With DFT-r2SCAN, we obtain for Y4NiCu3 (space group Pmm2) a permittivity at 633 nm (ε1) of -6.8 and a permittivity at 633 nm (ε2) of 15. Calculations on orthorhombic Ba3Ag3In (space group Cmcm, No. 63) with DFT-r2SCAN yield a permittivity at 633 nm (ε1) of -8.9 and a permittivity at 633 nm (ε2) of 14.